According to r²SCAN ΔSCF on r²SCAN+rVV10 geometries, a surface O atom (bonded to Si, and to B of the adsorbate; 2.3 Å below the adsorbate-free surface's top heavy atom) beside reacted BF3 (split into BF2 (on O) and F (on Si)) on amorphous SiO₂ surface with OH at an areal density of 4.1 nm⁻² (at a coverage of 0.69/nm²) (remark: its lab check passed, but had no case like this; one small patch, and a learned potential made the glass; the surface is metastable, as it has a lower form; other products may be lower) has an O 1s BE (vs. E_vac of the adsorbate-free surface, one-point calibration to experiment) of 538.72 eV, an O 1s CLS relative to the substrate component of 0.51 eV, an initial-state contribution to the substrate-referenced oxygen 1s binding-energy shift of 0.21 eV and an O 1s core-level shift from the substrate line (final-state part only) of 0.30 eV.